Q: What does r2SCAN give for Ag2Zn3Al3 (R32)?
A: The stiffness matrix element C11 is 162 GPa, the stiffness matrix element C12 is 57.5 GPa, the stiffness matrix element C13 is 64.4 GPa, the stiffness matrix element C33 is 156 GPa, the stiffness matrix element C44 is 59.4 GPa and the stiffness matrix element C14 is 10.9 GPa.

Task: estimate the r²SCAN+U result for Ba4FeRuO8 (Cmmm).
Answer: stiffness matrix element C44 41.5 GPa, stiffness matrix element C55 53.4 GPa and stiffness matrix element C66 42.1 GPa

Task: estimate the r²SCAN+rVV10 result for C24H26Cl2CoN4O16 (P-1).
Answer: stiffness matrix element C44 7.9 GPa, stiffness matrix element C55 11.2 GPa, stiffness matrix element C66 7.9 GPa, stiffness matrix element C14 -0.7 GPa, stiffness matrix element C15 -2.3 GPa and stiffness matrix element C16 4.4 GPa

Task: estimate the r2SCAN result for Y5Zn2Te (I4/mcm).
Answer: stiffness matrix element C11 100 GPa, stiffness matrix element C12 26.2 GPa, stiffness matrix element C13 40.1 GPa, stiffness matrix element C33 91.1 GPa, stiffness matrix element C44 39.3 GPa and stiffness matrix element C66 28.6 GPa

Task: estimate the r2SCAN result for KNbO(P2O7) (P21/c).
Answer: stiffness matrix element C44 16.5 GPa, stiffness matrix element C55 12.2 GPa, stiffness matrix element C66 33.8 GPa, stiffness matrix element C15 4.6 GPa, stiffness matrix element C25 -2.3 GPa and stiffness matrix element C35 -8.3 GPa

Q: What does r2SCAN give for Er5Ni2Te2 (Cmcm)?
A: The stiffness matrix element C44 is 36.3 GPa, the stiffness matrix element C55 is 23.3 GPa and the stiffness matrix element C66 is 34.7 GPa.

Task: estimate the r2SCAN result for SrPdGa3 (I4mm).
Answer: stiffness matrix element C11 118 GPa, stiffness matrix element C12 27.5 GPa, stiffness matrix element C13 60.6 GPa, stiffness matrix element C33 118 GPa, stiffness matrix element C44 34.8 GPa and stiffness matrix element C66 26.3 GPa

Task: estimate the r2SCAN result for Tm2Ni3B6 (Cmmm).
Answer: stiffness matrix element C44 156 GPa, stiffness matrix element C55 172 GPa and stiffness matrix element C66 147 GPa

Q: What does r²SCAN+rVV10 give for VOCl3 (Pnma)?
A: The stiffness matrix element C44 is 1.1 GPa, the stiffness matrix element C55 is 8.7 GPa and the stiffness matrix element C66 is 8.4 GPa.

Task: estimate the r2SCAN result for Ti4NiCu (P4/mmm).
Answer: stiffness matrix element C11 231 GPa, stiffness matrix element C12 81.1 GPa, stiffness matrix element C13 120 GPa, stiffness matrix element C33 167 GPa, stiffness matrix element C44 83.5 GPa and stiffness matrix element C66 52.4 GPa

Q: What does r2SCAN give for HfCoZn3 (P21/m)?
A: The stiffness matrix element C46 is 15.8 GPa.

Q: What does r²SCAN+rVV10 give for In3ZrF7 (P1)?
A: The stiffness matrix element C11 is 34.0 GPa, the stiffness matrix element C12 is 17.4 GPa, the stiffness matrix element C13 is 13.4 GPa, the stiffness matrix element C22 is 34.7 GPa, the stiffness matrix element C23 is 16.8 GPa and the stiffness matrix element C33 is 34.4 GPa.